Computed values

With DD-PBE0 on HSE06 geometries, we obtain for a Ru-on-Ga substitution in GaN (charge 0, spin 1/2, about Cs symmetry, nucleus: Ga with 4 N at 1.94 to 1.96 Å, 3.11 Å from the atom with the most spin, mean of 2 alike) (remark: the isotropic part lacks core polarization) an isotropic ⁶⁹Ga hyperfine coupling a of -11.4 MHz and an axial ⁶⁹Ga hyperfine coupling b (A∥ = a + 2b) of 1.17 MHz.